DFT results

tetragonal Y2MgRh4Si3 (space group P-4m2) by DFT (r2SCAN) -> G 41.3 GPa, elastic modulus (E) 113 GPa, Poisson ratio (ν) 0.37, density 6.86 g/cm3, bulk modulus of elasticity 149 GPa, elastic anisotropy (universal index) 0.90
tetragonal SrBePF (space group P4/nmm) by DFT (r2SCAN) -> size of the Be NMR quadrupolar coupling C_Q 0.024 MHz, highest NQR transition frequency for Be 0.012 MHz, phosphorus electric field gradient (V_zz) -1.70 ×10²¹ V/m², asymmetry parameter of the electric field gradient at P 0.00, fluorine electric field gradient (V_zz) 2.29 ×10²¹ V/m², asymmetry parameter of the electric field gradient at F 0.00